Calculated properties

an O vacancy near the interface of amorphous Al2O3 on amorphous InGa3Zn2O8, 4.9 Å into the amorphous InGa3Zn2O8 from interface 1, total charge 0, reaction: the O vacancy + H2 → 2 H on its cations / r2SCAN+rVV10 (remark: one path at one site in one model; not checked against measurements) / energy of the initial state relative to the neutral site alone and H2 in the gas 0.19 eV / energy of the transition state relative to the neutral site alone and H2 in the gas 1.01 eV / energy of the final state relative to the neutral site alone and H2 in the gas -0.04 eV